Computed values

| compound | case | method | remark | result |
|---|---|---|---|---|
| β-Si3N4(0001) with 6.0 NH2/nm² and 6.0 NH/nm² | band of the N-H stretch of weakly hydrogen-bonded NH bonded to two Si (9 modes per cell), cell covering 1.5 square nanometres | rev-vdW-DF2 | such values missed their lab check in r2SCAN+rVV10 | harmonic vibrational frequency (intensity-weighted average) 3260 cm⁻¹ |
| amorphous In-Ga-Zn oxide (In:Ga:Zn = 1:4:1) | O atom (bonded to 3 Ga; 2.60 Å from the defect) at interstitial H (charge -1; as H on metal; nearest metals Ga at 1.5 Å, Zn at 1.7 Å, Ga at 2.9 Å, Ga at 3.3 Å and Ga at 3.4 Å) | r2SCAN | such values missed their lab check; a learned potential made the glass; usually not the lowest form at this charge | ¹⁷O quadrupole coupling constant (C_Q) 5.87 MHz; EFG asymmetry parameter η 0.42 |
| gas-phase dissociative ionization e⁻ + ZrCl2(NEtMe) → ZrCl2 + NEtMe⁺ (rearranged) + 2 e⁻ | - | B2GP-PLYP-D3(BJ)//ωB97X-D3(BJ) | not checked against measurements | minimum energy thermochemically required for the reaction at 0 K 9.39 eV |
| BuOH adsorbed on bare β-Mo2N(001) | adsorbed without dissociation, 0.69/nm² | r2SCAN+rVV10 | the surface is metastable, as it has a lower form | deformation energy of the surface 0.08 eV; deformation energy of the adsorbate 0.06 eV; interaction energy of adsorbate and substrate frozen in their adsorbed geometries -1.54 eV; E_c^nl contribution to E_ads -0.50 eV |